When rhombohedral In4Al2P3SbAs2 [R3, #146] is calculated with MS0 (remark: doubtful: it includes the strain energy of another functional's geometry), the heat of formation is -0.31 eV/atom.